First-principles data

compound; system; functional; remark; log10 of the site-normalised net rate (s⁻¹) at 150 °C, parallel reactions not considered; log10 of the site-normalised net rate (s⁻¹) at 250 °C, parallel reactions not considered; log10 of the site-normalised net rate (s⁻¹) at 350 °C, parallel reactions not considered; log10 of the site-normalised net rate (s⁻¹) at 450 °C, parallel reactions not considered
methylated a-SiO2 representing SiOCH, with surface densities of 2.8 nm⁻² for Si-CH3 and 1.4 nm⁻² for OH; reaction benzotriazole → C6H4N3* + H* (by N-H scission, opening one of the surface's Si-O bonds), lateral cell area 1.45 nm², under 10 Pa of gas; transition-state theory on ωB97M-V//r2SCAN+rVV10; "r2SCAN+rVV10 missed its lab check on sticking probabilities; one patch of a glass that a learned potential made; the product can fall back, so it assumes a further step that takes 1 s; the slab may have a lower form; with estimated vibrations"; -24.6; -22.7; -21.5; -20.6